First-principles data

[DFT (r2SCAN)] tetragonal KCu2Te2 in I4/mmm, No. 139: magnetic moment = 0.0 μB per atom
[r²SCAN+rVV10] orthorhombic HgBeTe2 in Pna2_1, No. 33: magnetic moment = 0.0 μB per atom
[DFT (r2SCAN)] DyHfN2I in P3m1 (remark: 4f moments left out): magnetic moment = 0.0 μB per atom
[r²SCAN+rVV10] monoclinic RbKSi6As6 in Cm, No. 8: magnetic moment = 0.0 μB per atom